NiAgBi<sub>2</sub> in P-3m1 / r2SCAN meta-GGA / electronic density of states near the Fermi level (within about 0.2 eV) 0.372 states/eV per atom / Fermi-surface average of v<sub>F</sub> 7.331 10⁵ m/s